First-principles data

When interstitial hydrogen in amorphous indium gallium zinc oxide (In:Ga:Zn = 4:1:1) (average over sites) is calculated with DD-PBE0 + transition-state theory with r²SCAN prefactors (remark: a learned potential made the glass; not checked against measurements), the log10 k<sub>hop</sub>(100 °C) in s⁻¹, minimum-E<sub>a</sub> H⁺ transfer to a neighbouring O, defect charge +1 is 5.9, the log10 k<sub>hop</sub>(250 °C) in s⁻¹, minimum-E<sub>a</sub> H⁺ transfer to a neighbouring O, defect charge +1 is 7.9 and the log10 k<sub>hop</sub>(400 °C) in s⁻¹, minimum-E<sub>a</sub> H⁺ transfer to a neighbouring O, defect charge +1 is 9.0.
We ran r²SCAN + transition-state theory on interstitial fluorine in amorphous indium gallium oxide (In:Ga = 2:1) (average over sites) (remark: a learned potential made the glass; not checked against measurements; a lower hop is often missed; one hop doesn't show how mobile it is; leaves out hops that are too fast for the theory, which lowers the mean) and found that its lg of the lowest-barrier F migration-hop rate in s⁻¹, charge -1, at 100 °C is -0.9, its lg of the lowest-barrier F migration-hop rate in s⁻¹, charge -1, at 250 °C is 3.0 and its lg of the lowest-barrier F migration-hop rate in s⁻¹, charge -1, at 400 °C is 5.2.
When H_O in a-InSnO (In:Sn = 5:1) (average over sites) is calculated with HISS + transition-state theory with r²SCAN prefactors (remark: a learned potential made the glass; not checked against measurements; in r2SCAN it would probably ionise first at some sites), the base-10 logarithm of the transition-state-theory rate (per second) for metal-bound H to hydroxyl conversion over the lowest barrier, q = +1, 100 °C is -4.3, the base-10 logarithm of the transition-state-theory rate (per second) for metal-bound H to hydroxyl conversion over the lowest barrier, q = +1, 250 °C is 0.8 and the base-10 logarithm of the transition-state-theory rate (per second) for metal-bound H to hydroxyl conversion over the lowest barrier, q = +1, 400 °C is 3.6.